We ran r2SCAN-L on the point defect Nb_Sc in scandium carbide Sc2C in P-3m1 (sublattice concentration 1/18) and found that its density of states within about 0.4 eV of the Fermi energy is 0.829 states/eV per atom.

We ran HSE06 on Sc6Ru5Co intermetallic in Immm and found that its density of states within about 0.4 eV of the Fermi energy is 0.484 states/eV per atom.

When Ni5Si3 in P63/mcm is calculated with HSE06, the density of states within about 0.4 eV of the Fermi energy is 0.249 states/eV per atom.

When the point defect Va_Ag^{0} in Ca3Pd2Ag intermetallic in P4/mmm (cell size N_atoms = 24) is calculated with GGA-PBEsol, the density of states within about 0.4 eV of the Fermi energy is 0.413 states/eV per atom.